DFT results

AlInN2 in P3m1, No. 156, +1.5% biaxial strain in the (0001) plane, other dimensions held | r²SCAN+D3(BJ) | calculated band gap: 1.37 eV; vs lab value: Al0.5In0.5N (alloy, wurtzite, P63mc): optical gap = 2.56 eV (film, sputtered on sapphire, degenerate n-type 10^20-10^21 cm-3, Burstein-Moss shifted)
MgZn2S3 in P3m1 | DFT (PBEsol) | calculated band gap: 2.26 eV